Computed values

hexagonal Ba4Nb2O9 (space group No. 176), cesium replacing barium (site 3 of 3), 1-in-8 replacement by HSE06 hybrid DFT -> substitution energy 4.7 eV
Na2AcSbTe4 (space group P2/m), P substituting for Te (next to 2 Ac, 3 Na and 1 Sb), 1 in 16 by DFT (PBEsol) -> substitution energy 1.7 eV